Relaxed structures from a DFT study of SiI3OCH3 adsorbed on Si-terminated NbSi2(10-12) precovered with 11.7 O per nm²

They can include metastable forms and reference structures, such as a clean host or a free molecule. Learned potentials proposed many of the starting structures, and made any amorphous part.

A slab (CH3I3Nb27O19Si61), relaxed in rev-vdW-DF2 with the first 45 atoms held:
114
Lattice="14.3393 0 0 -4.658 10.7008 0 0 0 27.5" pbc="T T F"
Si 10.837 1.617 6
Si 6.56 2.243 6.037
Si -0.275 5.184 6
Si 9.787 5.81 6.037
Si 2.952 8.751 6
Si -1.325 9.377 6.037
Si 13.782 0.504 6.487
Si 2.67 4.071 6.487
Si 5.897 7.638 6.487
Nb 8.364 0.541 6.881
Si 4.105 1.081 6.863
Nb 11.592 4.108 6.881
Si 7.332 4.648 6.863
Nb 0.479 7.674 6.881
Si 10.559 8.215 6.863
Nb 0.284 2.986 7.313
Nb 3.511 6.553 7.313
Nb 6.738 10.12 7.313
Nb 1.702 0.082 7.744
Nb 4.929 3.648 7.744
Nb 8.156 7.215 7.744
Si 9.119 3.031 7.763
Si -1.993 6.598 7.763
Si 1.234 10.165 7.763
Si 12.238 1.901 8.138
Si 1.126 5.468 8.138
Si 4.353 9.035 8.138
Si 6.803 2.023 8.588
Si 2.526 2.649 8.626
Si 10.03 5.59 8.588
Si 5.753 6.216 8.626
Si -1.082 9.157 8.588
Si 8.981 9.783 8.626
Si 9.748 0.911 9.076
Si -1.364 4.478 9.076
Si 1.863 8.045 9.076
Nb 4.331 0.947 9.47
Si 0.071 1.487 9.451
Nb 7.558 4.514 9.47
Si 3.298 5.054 9.451
Nb 10.785 8.081 9.47
Si 6.525 8.621 9.451
Nb 10.589 3.393 9.901
Nb -0.523 6.96 9.901
Nb 2.704 10.526 9.901
Nb 11.98 0.476 10.348
Si 5.05 3.422 10.301
Nb 0.868 4.041 10.342
Si 8.277 6.992 10.303
Nb 4.096 7.609 10.344
Si -2.837 10.559 10.302
Si 8.272 2.293 10.705
Si 11.501 5.861 10.706
Si 0.388 9.427 10.702
Si 2.761 2.451 11.268
Si 5.989 6.021 11.269
Si 9.215 9.585 11.271
Si 12.82 2.995 11.369
Si 1.711 6.555 11.357
Si 4.933 10.123 11.373
Si 9.001 4.816 11.542
Si -2.117 8.382 11.542
Si 5.762 1.249 11.552
Nb 0.329 1.265 12.044
Nb 3.563 4.832 12.043
Si 10.421 2.044 12.094
Si -0.691 5.603 12.089
Nb 6.786 8.398 12.051
Si 2.532 9.176 12.092
Nb 3.377 0.162 12.335
Nb 6.606 3.73 12.336
Nb 9.834 7.296 12.341
Nb 0.08 8.124 12.947
Nb 7.96 0.997 12.959
Nb 11.197 4.573 12.963
O 1.644 0.188 13.507
O 4.878 3.74 13.51
O 8.106 7.32 13.52
Si 4 2.36 13.783
O 0.37 2.826 13.844
Si 7.199 5.954 13.763
O 3.602 6.394 13.841
Si -3.909 9.519 13.774
Si 12.871 0.214 13.92
Si 13.027 2.827 13.935
Si 1.773 3.772 13.9
Si 1.921 6.371 13.908
Si 4.999 7.343 13.929
Si 5.13 9.956 13.942
O 6.81 9.972 13.851
Si 5.553 0.536 14.048
O 7.684 2.826 13.989
Si 8.757 4.122 13.972
O 10.924 6.402 13.994
Si -2.349 7.702 13.99
O -0.191 9.957 13.968
O 1.256 7.701 14.542
O 9.119 0.585 14.576
O 12.387 4.172 14.566
O 12.528 1.545 14.847
O 2.769 2.768 14.799
O 1.423 5.095 14.835
O 5.995 6.329 14.82
O 9.212 9.904 14.812
O 4.639 8.669 14.854
H -0.795 5.89 16.377
O -0.941 7.873 16.896
I 2.477 0.194 17.023
H 0.724 6.598 17.003
I 1.747 10.035 17.035
C -0.368 6.568 17.128
Si -0.521 9.24 17.68
H -0.627 6.221 18.138
I -0.496 8.869 20.107

A slab (CH3I3Nb27O19Si61), relaxed in rev-vdW-DF2 with the first 45 atoms held:
114
Lattice="14.3393 0 0 -4.658 10.7008 0 0 0 27.5" pbc="T T F"
Si 10.837 1.617 6
Si 6.56 2.243 6.037
Si -0.275 5.184 6
Si 9.787 5.81 6.037
Si 2.952 8.751 6
Si -1.325 9.377 6.037
Si 13.782 0.504 6.487
Si 2.67 4.071 6.487
Si 5.897 7.638 6.487
Nb 8.364 0.541 6.881
Si 4.105 1.081 6.863
Nb 11.592 4.108 6.881
Si 7.332 4.648 6.863
Nb 0.479 7.674 6.881
Si 10.559 8.215 6.863
Nb 0.284 2.986 7.313
Nb 3.511 6.553 7.313
Nb 6.738 10.12 7.313
Nb 1.702 0.082 7.744
Nb 4.929 3.648 7.744
Nb 8.156 7.215 7.744
Si 9.119 3.031 7.763
Si -1.993 6.598 7.763
Si 1.234 10.165 7.763
Si 12.238 1.901 8.138
Si 1.126 5.468 8.138
Si 4.353 9.035 8.138
Si 6.803 2.023 8.588
Si 2.526 2.649 8.626
Si 10.03 5.59 8.588
Si 5.753 6.216 8.626
Si -1.082 9.157 8.588
Si 8.981 9.783 8.626
Si 9.748 0.911 9.076
Si -1.364 4.478 9.076
Si 1.863 8.045 9.076
Nb 4.331 0.947 9.47
Si 0.071 1.487 9.451
Nb 7.558 4.514 9.47
Si 3.298 5.054 9.451
Nb 10.785 8.081 9.47
Si 6.525 8.621 9.451
Nb 10.589 3.393 9.901
Nb -0.523 6.96 9.901
Nb 2.704 10.526 9.901
Nb 11.982 0.476 10.348
Si 5.049 3.425 10.302
Nb 0.868 4.042 10.342
Si 8.277 6.992 10.304
Nb 4.095 7.609 10.345
Si -2.836 10.557 10.3
Si 8.273 2.294 10.705
Si 11.502 5.861 10.703
Si 0.388 9.425 10.705
Si 2.76 2.453 11.267
Si 5.988 6.019 11.27
Si 9.217 9.583 11.27
Si 12.821 2.996 11.363
Si 1.708 6.555 11.369
Si 4.932 10.124 11.368
Si 5.773 1.25 11.542
Si 8.999 4.816 11.541
Si -2.12 8.385 11.545
Nb 0.33 1.269 12.04
Nb 6.784 8.395 12.049
Si 10.419 2.041 12.091
Nb 3.56 4.828 12.052
Si -0.691 5.603 12.091
Si 2.539 9.176 12.093
Nb 3.379 0.163 12.334
Nb 6.605 3.73 12.339
Nb 9.836 7.295 12.341
Nb 7.968 1 12.961
Nb 11.192 4.567 12.954
Nb 0.077 8.128 12.96
O 1.641 0.187 13.497
O 4.877 3.747 13.519
O 8.109 7.319 13.517
Si 3.969 2.382 13.76
Si 7.198 5.957 13.762
Si -3.891 9.509 13.785
O 6.807 9.962 13.839
Si 12.865 0.211 13.898
O 0.369 2.826 13.85
Si 13.026 2.81 13.921
Si 1.77 3.771 13.924
Si 1.917 6.384 13.933
O 3.598 6.394 13.853
Si 4.997 7.343 13.934
Si 5.129 9.956 13.942
Si 5.53 0.554 13.979
O 7.688 2.83 13.988
Si 8.758 4.127 13.977
O 10.939 6.398 13.986
Si -2.336 7.696 14.016
O -0.196 9.957 13.98
O 9.138 0.598 14.565
O 12.374 4.149 14.551
O 1.251 7.717 14.562
O 12.519 1.533 14.835
O 2.764 2.756 14.822
O 1.418 5.101 14.85
O 5.999 6.334 14.826
O 9.201 9.898 14.781
O 4.638 8.672 14.853
H -0.508 5.767 16.239
O -1.676 7.376 16.75
H -2.116 5.328 16.899
C -1.26 6.01 16.997
I -2.432 10.552 17.023
I 9.346 7.406 17.348
Si -2.701 8.221 17.718
H -0.819 5.933 18
I -2.099 7.952 20.078

A slab (CH3I3Nb27O19Si61), relaxed in rev-vdW-DF2 with the first 45 atoms held:
114
Lattice="14.3393 0 0 -4.658 10.7008 0 0 0 27.5" pbc="T T F"
Si 10.837 1.617 6
Si 6.56 2.243 6.037
Si -0.275 5.184 6
Si 9.787 5.81 6.037
Si 2.952 8.751 6
Si -1.325 9.377 6.037
Si 13.782 0.504 6.487
Si 2.67 4.071 6.487
Si 5.897 7.638 6.487
Nb 8.364 0.541 6.881
Si 4.105 1.081 6.863
Nb 11.592 4.108 6.881
Si 7.332 4.648 6.863
Nb 0.479 7.674 6.881
Si 10.559 8.215 6.863
Nb 0.284 2.986 7.313
Nb 3.511 6.553 7.313
Nb 6.738 10.12 7.313
Nb 1.702 0.082 7.744
Nb 4.929 3.648 7.744
Nb 8.156 7.215 7.744
Si 9.119 3.031 7.763
Si -1.993 6.598 7.763
Si 1.234 10.165 7.763
Si 12.238 1.901 8.138
Si 1.126 5.468 8.138
Si 4.353 9.035 8.138
Si 6.803 2.023 8.588
Si 2.526 2.649 8.626
Si 10.03 5.59 8.588
Si 5.753 6.216 8.626
Si -1.082 9.157 8.588
Si 8.981 9.783 8.626
Si 9.748 0.911 9.076
Si -1.364 4.478 9.076
Si 1.863 8.045 9.076
Nb 4.331 0.947 9.47
Si 0.071 1.487 9.451
Nb 7.558 4.514 9.47
Si 3.298 5.054 9.451
Nb 10.785 8.081 9.47
Si 6.525 8.621 9.451
Nb 10.589 3.393 9.901
Nb -0.523 6.96 9.901
Nb 2.704 10.526 9.901
Nb 11.981 0.476 10.346
Si 5.049 3.423 10.302
Nb 0.868 4.041 10.342
Si 8.276 6.992 10.303
Nb 4.096 7.609 10.344
Si -2.837 10.559 10.301
Si 8.272 2.293 10.705
Si 11.502 5.86 10.706
Si 0.389 9.427 10.699
Si 2.76 2.452 11.269
Si 5.989 6.02 11.27
Si 9.215 9.585 11.271
Si 12.82 2.994 11.372
Si 1.711 6.552 11.358
Si 4.936 10.123 11.372
Si 5.768 1.249 11.548
Si 9.002 4.814 11.541
Si -2.121 8.384 11.543
Nb 0.331 1.265 12.046
Nb 3.562 4.831 12.048
Si 10.42 2.042 12.093
Si -0.691 5.603 12.09
Nb 6.787 8.397 12.052
Si 2.542 9.174 12.091
Nb 3.378 0.162 12.333
Nb 6.606 3.729 12.337
Nb 9.833 7.297 12.339
Nb 0.079 8.126 12.939
Nb 7.964 0.997 12.96
Nb 11.197 4.571 12.962
O 1.647 0.186 13.506
O 4.877 3.74 13.514
O 8.108 7.318 13.52
Si 3.983 2.369 13.775
O 0.367 2.829 13.849
Si 7.199 5.954 13.762
O 3.604 6.393 13.847
Si -3.894 9.51 13.783
Si 12.882 0.21 13.923
Si 13.025 2.825 13.941
Si 1.768 3.776 13.915
Si 1.923 6.373 13.916
Si 5 7.343 13.932
Si 5.139 9.954 13.941
O 6.82 9.968 13.851
Si 5.543 0.543 14.016
O 7.687 2.826 13.99
Si 8.758 4.122 13.971
O 10.929 6.404 13.987
Si -2.334 7.694 14.003
O -0.191 9.953 13.967
O 1.264 7.715 14.529
O 9.129 0.584 14.573
O 12.376 4.166 14.572
O 2.764 2.766 14.81
O 1.415 5.103 14.843
O 5.998 6.328 14.822
O 9.223 9.9 14.815
O 12.532 1.539 14.85
O 4.644 8.671 14.857
I 2.565 0.039 17.003
I -1.027 6.844 17.104
I 1.799 9.835 17.124
Si -0.453 9.111 17.846
O -0.498 9.033 19.473
H 3.678 0.236 20.197
H 0.771 10.525 20.215
C -0.247 10.133 20.362
H -0.348 9.747 21.383

A slab (CH3I3Nb27O19Si61), relaxed in rev-vdW-DF2 with the first 45 atoms held:
114
Lattice="14.3393 0 0 -4.658 10.7008 0 0 0 27.5" pbc="T T F"
Si 10.837 1.617 6
Si 6.56 2.243 6.037
Si -0.275 5.184 6
Si 9.787 5.81 6.037
Si 2.952 8.751 6
Si -1.325 9.377 6.037
Si 13.782 0.504 6.487
Si 2.67 4.071 6.487
Si 5.897 7.638 6.487
Nb 8.364 0.541 6.881
Si 4.105 1.081 6.863
Nb 11.592 4.108 6.881
Si 7.332 4.648 6.863
Nb 0.479 7.674 6.881
Si 10.559 8.215 6.863
Nb 0.284 2.986 7.313
Nb 3.511 6.553 7.313
Nb 6.738 10.12 7.313
Nb 1.702 0.082 7.744
Nb 4.929 3.648 7.744
Nb 8.156 7.215 7.744
Si 9.119 3.031 7.763
Si -1.993 6.598 7.763
Si 1.234 10.165 7.763
Si 12.238 1.901 8.138
Si 1.126 5.468 8.138
Si 4.353 9.035 8.138
Si 6.803 2.023 8.588
Si 2.526 2.649 8.626
Si 10.03 5.59 8.588
Si 5.753 6.216 8.626
Si -1.082 9.157 8.588
Si 8.981 9.783 8.626
Si 9.748 0.911 9.076
Si -1.364 4.478 9.076
Si 1.863 8.045 9.076
Nb 4.331 0.947 9.47
Si 0.071 1.487 9.451
Nb 7.558 4.514 9.47
Si 3.298 5.054 9.451
Nb 10.785 8.081 9.47
Si 6.525 8.621 9.451
Nb 10.589 3.393 9.901
Nb -0.523 6.96 9.901
Nb 2.704 10.526 9.901
Nb 11.982 0.476 10.345
Si 5.049 3.425 10.302
Nb 0.867 4.042 10.342
Si 8.276 6.992 10.303
Nb 4.095 7.608 10.344
Si -2.837 10.557 10.301
Si 8.273 2.294 10.705
Si 11.502 5.86 10.704
Si 0.389 9.425 10.7
Si 2.759 2.453 11.268
Si 5.989 6.02 11.27
Si 9.215 9.586 11.272
Si 12.822 2.992 11.373
Si 1.708 6.553 11.363
Si 4.937 10.124 11.37
Si 5.775 1.25 11.54
Si 9.001 4.814 11.541
Si -2.127 8.386 11.55
Nb 0.333 1.265 12.046
Si 10.418 2.039 12.091
Nb 3.56 4.83 12.05
Si -0.695 5.603 12.091
Nb 6.786 8.397 12.051
Si 2.547 9.175 12.09
Nb 3.381 0.162 12.333
Nb 6.606 3.729 12.339
Nb 9.831 7.298 12.336
Nb 0.074 8.13 12.945
Nb 7.971 0.998 12.96
Nb 11.194 4.567 12.955
O 1.649 0.183 13.507
O 4.876 3.747 13.518
O 8.109 7.317 13.519
Si 3.962 2.385 13.755
Si 7.197 5.955 13.761
O 3.598 6.395 13.847
Si -3.873 9.499 13.803
O 6.825 9.961 13.848
Si 12.889 0.204 13.921
O 0.362 2.83 13.853
Si 13.019 2.821 13.943
Si 1.761 3.777 13.924
Si 1.916 6.382 13.92
Si 4.996 7.344 13.93
Si 5.145 9.952 13.942
Si 5.53 0.561 13.971
O 7.69 2.827 13.989
Si 8.759 4.125 13.973
O 10.93 6.405 13.969
Si -2.321 7.682 14.048
O -0.185 9.952 13.971
O 1.267 7.725 14.544
O 9.145 0.591 14.563
O 12.366 4.16 14.574
O 12.531 1.532 14.848
O 2.758 2.76 14.816
O 1.412 5.108 14.846
O 5.994 6.33 14.819
O 9.228 9.894 14.813
O 4.64 8.672 14.857
H 1.482 8.571 16.674
I -1.469 6.619 16.927
I -2.057 10.616 16.971
H 1.313 10.304 17.125
C 1.488 9.285 17.509
H 2.456 9.254 18.023
Si -1.101 8.722 18.221
O 0.484 8.95 18.487
I -2.137 8.481 20.407

A slab (CH3I3Nb27O19Si61), relaxed in rev-vdW-DF2 with the first 45 atoms held:
114
Lattice="14.3393 0 0 -4.658 10.7008 0 0 0 27.5" pbc="T T F"
Si 10.837 1.617 6
Si 6.56 2.243 6.037
Si -0.275 5.184 6
Si 9.787 5.81 6.037
Si 2.952 8.751 6
Si -1.325 9.377 6.037
Si 13.782 0.504 6.487
Si 2.67 4.071 6.487
Si 5.897 7.638 6.487
Nb 8.364 0.541 6.881
Si 4.105 1.081 6.863
Nb 11.592 4.108 6.881
Si 7.332 4.648 6.863
Nb 0.479 7.674 6.881
Si 10.559 8.215 6.863
Nb 0.284 2.986 7.313
Nb 3.511 6.553 7.313
Nb 6.738 10.12 7.313
Nb 1.702 0.082 7.744
Nb 4.929 3.648 7.744
Nb 8.156 7.215 7.744
Si 9.119 3.031 7.763
Si -1.993 6.598 7.763
Si 1.234 10.165 7.763
Si 12.238 1.901 8.138
Si 1.126 5.468 8.138
Si 4.353 9.035 8.138
Si 6.803 2.023 8.588
Si 2.526 2.649 8.626
Si 10.03 5.59 8.588
Si 5.753 6.216 8.626
Si -1.082 9.157 8.588
Si 8.981 9.783 8.626
Si 9.748 0.911 9.076
Si -1.364 4.478 9.076
Si 1.863 8.045 9.076
Nb 4.331 0.947 9.47
Si 0.071 1.487 9.451
Nb 7.558 4.514 9.47
Si 3.298 5.054 9.451
Nb 10.785 8.081 9.47
Si 6.525 8.621 9.451
Nb 10.589 3.393 9.901
Nb -0.523 6.96 9.901
Nb 2.704 10.526 9.901
Nb 11.98 0.475 10.344
Si 5.048 3.425 10.301
Nb 0.868 4.042 10.344
Si 8.276 6.99 10.303
Nb 4.096 7.609 10.345
Si -2.837 10.559 10.302
Si 8.275 2.292 10.703
Si 11.5 5.861 10.704
Si 0.389 9.427 10.705
Si 2.76 2.452 11.27
Si 5.989 6.019 11.271
Si 9.215 9.587 11.27
Si 12.821 2.989 11.369
Si 1.708 6.558 11.368
Si 4.938 10.122 11.367
Si 5.773 1.248 11.54
Si 8.991 4.819 11.545
Si -2.112 8.383 11.54
Nb 3.558 4.829 12.049
Nb 6.79 8.399 12.049
Nb 0.332 1.264 12.052
Si 10.421 2.04 12.093
Si -0.682 5.606 12.09
Si 2.535 9.172 12.09
Nb 3.379 0.162 12.337
Nb 6.605 3.73 12.333
Nb 9.831 7.296 12.337
Nb 7.968 0.994 12.954
Nb 11.191 4.566 12.954
Nb 0.084 8.132 12.96
O 1.651 0.186 13.519
O 4.88 3.751 13.511
O 8.105 7.309 13.524
Si 3.969 2.387 13.755
Si 7.233 5.927 13.808
O 3.59 6.396 13.84
Si -3.919 9.524 13.751
Si 12.879 0.213 13.929
O 0.371 2.831 13.854
Si 13.029 2.822 13.933
Si 1.772 3.777 13.934
Si 1.912 6.388 13.942
Si 4.993 7.341 13.908
Si 5.143 9.945 13.933
O 6.825 9.963 13.855
Si 5.532 0.56 13.977
O 7.702 2.827 13.966
Si 8.79 4.104 14.009
O 10.913 6.393 13.992
Si -2.356 7.692 13.966
O -0.195 9.962 13.987
O 9.144 0.584 14.555
O 12.369 4.16 14.557
O 1.258 7.73 14.562
O 2.774 2.766 14.825
O 5.983 6.326 14.795
O 4.642 8.664 14.843
O 9.221 9.898 14.821
O 12.524 1.543 14.854
O 1.418 5.106 14.857
H 8.826 7.795 16.367
H 10.071 6.525 16.643
O 8.07 5.973 16.924
I 9.857 3.118 16.993
C 9.123 6.954 17.006
I 5.848 3.569 17.205
Si 8.002 4.57 17.756
H 9.243 7.3 18.043
I 8.23 4.96 20.164

A slab (CH3I3Nb27O19Si61), relaxed in rev-vdW-DF2 with the first 45 atoms held:
114
Lattice="14.3393 0 0 -4.658 10.7008 0 0 0 27.5" pbc="T T F"
Si 10.837 1.617 6
Si 6.56 2.243 6.037
Si -0.275 5.184 6
Si 9.787 5.81 6.037
Si 2.952 8.751 6
Si -1.325 9.377 6.037
Si 13.782 0.504 6.487
Si 2.67 4.071 6.487
Si 5.897 7.638 6.487
Nb 8.364 0.541 6.881
Si 4.105 1.081 6.863
Nb 11.592 4.108 6.881
Si 7.332 4.648 6.863
Nb 0.479 7.674 6.881
Si 10.559 8.215 6.863
Nb 0.284 2.986 7.313
Nb 3.511 6.553 7.313
Nb 6.738 10.12 7.313
Nb 1.702 0.082 7.744
Nb 4.929 3.648 7.744
Nb 8.156 7.215 7.744
Si 9.119 3.031 7.763
Si -1.993 6.598 7.763
Si 1.234 10.165 7.763
Si 12.238 1.901 8.138
Si 1.126 5.468 8.138
Si 4.353 9.035 8.138
Si 6.803 2.023 8.588
Si 2.526 2.649 8.626
Si 10.03 5.59 8.588
Si 5.753 6.216 8.626
Si -1.082 9.157 8.588
Si 8.981 9.783 8.626
Si 9.748 0.911 9.076
Si -1.364 4.478 9.076
Si 1.863 8.045 9.076
Nb 4.331 0.947 9.47
Si 0.071 1.487 9.451
Nb 7.558 4.514 9.47
Si 3.298 5.054 9.451
Nb 10.785 8.081 9.47
Si 6.525 8.621 9.451
Nb 10.589 3.393 9.901
Nb -0.523 6.96 9.901
Nb 2.704 10.526 9.901
Nb 11.981 0.476 10.344
Si 5.048 3.426 10.302
Nb 0.868 4.043 10.345
Si 8.275 6.991 10.302
Nb 4.096 7.609 10.347
Si -2.837 10.56 10.302
Si 8.275 2.292 10.701
Si 11.498 5.861 10.705
Si 0.388 9.427 10.704
Si 2.759 2.453 11.27
Si 5.989 6.017 11.269
Si 9.214 9.586 11.271
Si 12.82 2.991 11.371
Si 1.704 6.558 11.369
Si 4.939 10.124 11.367
Si 5.771 1.25 11.54
Si 8.998 4.815 11.542
Si -2.114 8.383 11.539
Nb 3.556 4.83 12.047
Nb 6.788 8.396 12.048
Nb 0.332 1.263 12.05
Si 10.424 2.04 12.091
Si -0.696 5.607 12.092
Si 2.534 9.171 12.09
Nb 3.378 0.164 12.337
Nb 6.608 3.728 12.336
Nb 9.83 7.296 12.338
Nb 7.968 0.994 12.953
Nb 11.193 4.564 12.96
Nb 0.081 8.132 12.96
O 1.65 0.185 13.516
O 4.876 3.752 13.508
O 8.101 7.309 13.524
Si 3.971 2.389 13.767
O 0.365 2.829 13.849
Si 7.201 5.942 13.781
O 3.577 6.398 13.839
Si -3.918 9.522 13.755
Si 12.879 0.209 13.929
Si 13.024 2.822 13.945
Si 1.765 3.775 13.93
Si 1.9 6.389 13.944
Si 4.974 7.348 13.901
Si 5.142 9.958 13.936
O 6.823 9.959 13.854
Si 5.531 0.558 13.976
O 7.697 2.818 13.967
Si 8.761 4.118 13.986
O 10.914 6.396 13.99
Si -2.354 7.694 13.965
O -0.198 9.963 13.986
O 9.147 0.599 14.554
O 12.369 4.163 14.562
O 1.249 7.732 14.566
O 2.764 2.762 14.819
O 5.964 6.33 14.788
O 4.628 8.674 14.833
O 9.22 9.894 14.82
O 12.525 1.537 14.851
O 1.406 5.104 14.851
H 9.671 6.989 16.154
H 8.222 7.934 16.641
O 8.104 5.849 16.814
C 8.862 7.075 16.891
I 6.089 3.271 17.118
Si 7.016 5.38 17.949
H 9.294 7.205 17.895
I 5.27 7.069 18.269
I 8.184 5.008 20.078
